Task: estimate the DFT-HSE06 result for YGaSiGe [No. 123].
Answer: formation energy -0.38 eV atom⁻¹

Task: estimate the vdW-DF-cx result for Ni3Au2CuSn2 [No. 6] (remark: doubtful: it includes the strain energy of another functional's geometry).
Answer: formation energy -0.08 eV atom⁻¹

Q: What does HSE06+D3(BJ) give for Ti4Ta4TeSe3 [No. 107]?
A: The formation energy is -0.81 eV atom⁻¹.

Q: What does DFT (LDA) give for Sc4Co3 [No. 166] (remark: doubtful: it includes the strain energy of another functional's geometry)?
A: The formation energy is -0.31 eV atom⁻¹.

Task: estimate the DFT-r2SCAN result for NaPb2GaO4 [No. 121].
Answer: formation energy -1.48 eV atom⁻¹

Task: estimate the AM05 result for Ti2Pd2GeSi [No. 26] (remark: doubtful: it includes the strain energy of another functional's geometry).
Answer: formation energy -0.86 eV atom⁻¹

Task: estimate the DFT-r2SCAN result for Ag2CdTiSSe3 [No. 38].
Answer: formation energy -0.63 eV atom⁻¹

Q: What does LAK give for BaNiSe2O8 [No. 148]?
A: The formation energy is -1.49 eV atom⁻¹.